First-principles data

BiSbSTe2, ultrathin sheet
functional: DFT-LDA
remark: doubtful
IP: 6.2 eV

Pb2SSe, sheet
functional: HSE
remark: doubtful
IP: 4.6 eV

GaS, sheet
functional: GGA-PBEsol
IP: 6.2 eV

InBiPF, ultrathin sheet
functional: HSE
remark: doubtful
IP: 5.1 eV

WSTe, ultrathin sheet
functional: GGA-PBE
remark: doubtful
IP: 4.3 eV

PbSe, sheet
functional: GGA-PBEsol
IP: 4.4 eV

VPO3, ultrathin sheet
functional: GGA-PBEsol
remark: doubtful
IP: 5.0 eV

MgSnS2, sheet, +2% uniaxial strain along a shortest lattice vector
functional: r²SCAN
remark: doubtful
IP: 6.3 eV

Sb2SeTe2, ultrathin sheet, under an in-plane biaxial strain of -0.5%
functional: HSE06@PBE
remark: doubtful: the step to a band edge, which was taken from another method's bands, may not hold here
IP: 5.7 eV

Sb2S3, ultrathin sheet, at the lattice parameters of Sb2Se3
functional: GGA-PBE
IP: 5.6 eV

Mg2ClBr3, sheet
functional: PBE+D3(BJ)
IP: 7.3 eV

Sb2Te3, ultrathin sheet
functional: HSE
IP: 5.2 eV

HgZnI4, sheet
functional: GGA-PBEsol
IP: 5.9 eV

ordered W0.5Mo0.5S2, ultrathin sheet
functional: DFT-LDA
IP: 6.1 eV

LaScGeI2, sheet, on the lattice of LaYGeI2
functional: HSE03
remark: doubtful
IP: 4.9 eV

GaSe, ultrathin sheet, uniaxial strain of +0.5% parallel to the shortest primitive vector
functional: PW91
IP: 5.9 eV

Sb3InSe2Te4, ultrathin sheet, uniaxial strain of +1.5% in the sheet plane, transverse to the shortest primitive vector, no Poisson relaxation
functional: HSE06@PBE
remark: doubtful
IP: 5.2 eV

TiHf2S6, ultrathin sheet
functional: RPBE
IP: 6.0 eV

Ga2SeS, sheet, +2% uniaxial strain along a shortest lattice vector
functional: PW91
remark: doubtful
IP: 5.9 eV

MoSe2, ultrathin sheet, +2% in-plane uniaxial strain perpendicular to the shortest lattice vector
functional: GGA-PBE
IP: 5.4 eV

TlI, ultrathin sheet, under an in-plane biaxial strain of +1.5%
functional: r²SCAN
IP: 5.6 eV

InGaTe2, sheet
functional: DFT-LDA
remark: doubtful
IP: 5.5 eV

GeSe, sheet
functional: GGA-PBEsol
IP: 4.3 eV

AuCuO4F2, ultrathin sheet
functional: GGA-PBE
IP: 7.0 eV